DFT results

Q: What does r2SCAN give for W5Nb3Ti2Si8N22 in P3m1?
A: The magnetic moment is 0.00 μB per atom.

Q: What does r2SCAN+rVV10 give for ZnCd2HgMg4Sb16 in I222?
A: The magnetic moment is 0.00 μB per atom.

Task: estimate the r2SCAN+rVV10 result for BeAg2SiTe4 in I-4.
Answer: magnetic moment 0.00 μB per atom

Q: What does r2SCAN give for NH4AlGeO4 in Pna21?
A: The magnetic moment is 0.00 μB per atom.

Q: What does r2SCAN give for the magnesium manganese oxide Mg2Mn3O8 in C2/m?
A: The magnetic moment is 0.00 μB per atom.

Q: What does r2SCAN give for the zirconium tungsten nitride Zr2WN2 in I4/mmm?
A: The magnetic moment is 0.00 μB per atom.

Q: What does r2SCAN+rVV10 give for the lutetium copper antimonide Lu3Cu3Sb4 in I-43d?
A: The magnetic moment is 0.00 μB per atom.

Q: What does r2SCAN give for AlSi4C4N in Pmc21?
A: The magnetic moment is 0.00 μB per atom.

Q: What does r2SCAN give for Mn2Fe3Co4 in I4/mmm?
A: The magnetic moment is 0.00 μB per atom.

Q: What does r2SCAN give for AgHg2PO4 in Pbam?
A: The magnetic moment is 0.00 μB per atom.

Task: estimate the r2SCAN result for the ruthenium rhodium silicide Ru3RhSi4 in Im-3m.
Answer: magnetic moment 0.00 μB per atom

Task: estimate the r2SCAN result for Ti6Si2C in P-62m.
Answer: magnetic moment 0.00 μB per atom

Q: What does r2SCAN give for Zn3BeS4 in Pmn21?
A: The magnetic moment is 0.00 μB per atom.

Q: What does r2SCAN+rVV10 give for the barium zinc antimonide BaZnSb2 in I4/mmm?
A: The magnetic moment is 0.00 μB per atom.

Task: estimate the HSE06 result for the lithium copper arsenide LiCuAs2 in Pna21.
Answer: magnetic moment 0.00 μB per atom

Q: What does r2SCAN give for AlInMgGeAs4 in I-4?
A: The magnetic moment is 0.00 μB per atom.

Q: What does r2SCAN give for Mg6BaSi2As2 in R-3m?
A: The magnetic moment is 0.00 μB per atom.

Q: What does HSE06 give for the cadmium platinum oxide CdPtO3 in Cmcm?
A: The magnetic moment is 0.00 μB per atom.

Task: estimate the HSE06 result for the lithium zinc tin nitride Li2Zn3SnN4 in I-42m.
Answer: magnetic moment 0.00 μB per atom

Q: What does r2SCAN give for Cu3Ge18O32 in Pm?
A: The magnetic moment is 0.00 μB per atom.

Task: estimate the HSE06 result for the barium aluminum antimonide Ba3Al2Sb4 in Pnma.
Answer: magnetic moment 0.00 μB per atom

Task: estimate the HSE06 result for Mg2Bi4NaO4F9 in I4/mmm.
Answer: magnetic moment 0.00 μB per atom

Task: estimate the PBEsol result for MgAl3GeN5 in P21.
Answer: magnetic moment 0.00 μB per atom

Q: What does r2SCAN give for intermetallic Na2CaPd2 in Pnma?
A: The magnetic moment is 0.00 μB per atom.